Ni2B (I4/mcm), Cl_i defect
functional: DFT (r2SCAN)
remark: with the framework broken
binding energy of one added Cl atom: -7.19 eV

Zr3B4 (Immm), (001) slab
functional: the study of adsorption in BEEF-vdW (on RPBE's structures)
spread of the adsorption energy of H over BEEF-vdW's ensemble: 0.10 eV
spread of the adsorption energy of OH over BEEF-vdW's ensemble: 0.24 eV
spread of the adsorption energy of H less that of OH over BEEF-vdW's ensemble: 0.15 eV